Simulation summary

Formula & Symmetry & Case & Theory & Remark & Calculated largest energy gap near the Fermi level [eV] & Calculated electronic gap between occupied and empty levels [eV] \\
\hline
orthorhombic CsVSe3 & C2221 & neutral Se-site vacancy (next to 2 V), 40-atom supercell & TPSSh & doubtful & 0.271 & 0.271 \\